Calculated properties

r2SCAN ΔSCF on r2SCAN+rVV10 geometries gives a surface Co atom (bonded to 9 Co, and to 2 C of the adsorbate; 0.2 Å above the adsorbate-free surface's top heavy atom) beside intact adsorbed Mo(C6H6)2 on clean Co(0001) (surface concentration Γ = 1.19 nm⁻²) (remark: its lab check passed, but had no case like this; partly dissociated, with a bond stretched by over 18%; its calibration, in a metal, may not carry over; about the mean of a spin-split line) a binding energy of the Co 2p3/2 photoemission line (zero at the Fermi level, calibrated using one measured line) of 778.31 eV.